Task: estimate the r²SCAN result for the (O_i–Si_Y) defect complex in cubic Y2O3 (charge -1, on the Y site with 6 O at 2.25 to 2.33 Å, atom: Y with 7 O at 2.23 to 2.77 Å, 2.3 Å from the defect).
Answer: ground-state Bader charge of Y 2.21 e and Δq_Bader(Y) relative to the pristine bulk 0.01 e